{"compound": "La4O12ScY3", "space_group": "P-1", "method": "GGA-PBEsol", "average electron effective mass [m0]": 1.81}
{"compound": "Ag4Br8CdHg", "space_group": "Amm2", "method": "GGA-PBEsol", "average electron effective mass [m0]": 0.26}
{"compound": "Cs2Se3TeTi2", "space_group": "P1", "method": "GGA-PBEsol", "remark": "doubtful: the gap is so narrow that the bands may be inverted", "average electron effective mass [m0]": 1.45}
{"compound": "orthorhombic AgGaSe2", "method": "r2SCAN+SOC", "average electron effective mass [m0]": 0.10}
{"compound": "ordered Zn0.375Cd0.625S", "space_group": "Cm", "method": "BLYP", "average electron effective mass [m0]": 0.15}
{"compound": "Cl6LiPbRb", "space_group": "P312", "method": "LDA", "average electron effective mass [m0]": 1.18}
{"compound": "AgBS2", "space_group": "C2/c", "method": "PBEsol+D3(BJ)", "average electron effective mass [m0]": 0.72}
{"compound": "ZrSnPtS6", "space_group": "Cm", "method": "HSE06", "average electron effective mass [m0]": 0.94}
{"compound": "Cs2Cu2SSe", "space_group": "Amm2", "method": "r2SCAN+SOC", "average electron effective mass [m0]": 0.41}
{"compound": "BaHgKSb", "space_group": "F-43m", "method": "TM", "average electron effective mass [m0]": 0.22}
{"compound": "GaInSe3", "space_group": "Cmc21", "system": "free-standing 2D crystal, 2-layer slab", "method": "HSEsol", "average electron effective mass [m0]": 0.18}
{"compound": "Ca6S4SeTe", "space_group": "C2", "method": "r²SCAN", "remark": "doubtful", "average electron effective mass [m0]": 0.41}
{"compound": "BrCuI2", "space_group": "P21/m", "method": "LDA", "average electron effective mass [m0]": 1.83}
{"compound": "rhombohedral Cl3Cr", "space_group": "R-3", "system": "free-standing 2D crystal, 1-layer-thick film", "method": "r²SCAN", "remark": "doubtful", "average electron effective mass [m0]": 3.28}
{"compound": "SnPbSi4Ge6", "space_group": "C2", "method": "GLLB-SC", "remark": "doubtful", "average electron effective mass [m0]": 0.11}
{"compound": "AsBiF2Sr2Zn2", "space_group": "Imma", "method": "GGA-PBEsol", "remark": "doubtful: the gap is so narrow that the bands may be inverted", "average electron effective mass [m0]": 0.19}
{"compound": "Cs2BaCd2Se4", "space_group": "C2/m", "method": "r²SCAN", "average electron effective mass [m0]": 0.27}
{"compound": "Ag3Cl4Li", "space_group": "I-42m", "method": "rSCAN", "average electron effective mass [m0]": 0.40}
{"compound": "La2MgO6Si", "space_group": "I4/m", "method": "GGA-PBEsol", "average electron effective mass [m0]": 0.57}
{"compound": "CaIMgSb", "space_group": "R-3m", "system": "free-standing 2D crystal, 2-layer slab", "method": "rMS-RPBEl", "average electron effective mass [m0]": 0.26}
{"compound": "ClCuSeTe", "space_group": "P21/c", "system": "free-standing 2D crystal, 3-layer slab", "method": "LDA", "remark": "doubtful", "average electron effective mass [m0]": 2.18}
{"compound": "BaCuScTe3", "space_group": "P21/m", "method": "HISS+SOC", "average electron effective mass [m0]": 0.45}
{"compound": "IOSc", "space_group": "C2/m", "system": "free-standing 2D crystal, 1-layer-thick film", "method": "r2SCAN+D3(BJ)", "average electron effective mass [m0]": 1.18}
{"compound": "Mg2P4SiSn", "space_group": "I-4", "method": "TASK", "average electron effective mass [m0]": 0.50}
{"compound": "Pb4Se2SnTe3", "space_group": "C2/m", "method": "r²SCAN", "average electron effective mass [m0]": 0.20}
{"compound": "Li2SrPH", "space_group": "Cmcm", "method": "GGA-PBEsol", "average electron effective mass [m0]": 0.77}
{"compound": "Sr2SiO4", "space_group": "Fddd", "method": "r²SCAN", "average electron effective mass [m0]": 0.43}
{"compound": "ordered FrBr0.8I0.2", "space_group": "Immm", "method": "GGA-PBEsol", "average electron effective mass [m0]": 0.32}
{"compound": "HgGaTeI", "space_group": "P3m1", "system": "sheet, 3 layers", "method": "optB88-vdW", "average electron effective mass [m0]": 0.12}
{"compound": "ClOSc", "space_group": "Pmmn", "system": "free-standing 2D crystal, 2-layer slab", "method": "r2SCAN+rVV10", "average electron effective mass [m0]": 1.24}
{"compound": "CaMgP2Sr", "space_group": "Cmc21", "method": "OFR2", "average electron effective mass [m0]": 0.36}
{"compound": "HfS4Se2Sn2", "space_group": "C2/m", "system": "free-standing 2D crystal, 1-layer-thick film", "method": "HSE12s", "average electron effective mass [m0]": 0.60}